Calculations on Co(CH3CH(CH3)NCHCNCH(CH3)CH3)/CoSi2(110) (Co/Si-terminated) with rev-vdW-DF2 yield a shortest bond from adsorbate Co to surface Si of 2.29 Å, a shortest bond from adsorbate Co to surface Co of 2.56 Å, a shortest bond from adsorbate N to surface Si of 1.79 Å, a shortest bond from adsorbate C to surface Si of 1.98 Å, a shortest bond from adsorbate N to surface Co of 1.95 Å and a longest C-C bond length within the adsorbate of 1.53 Å.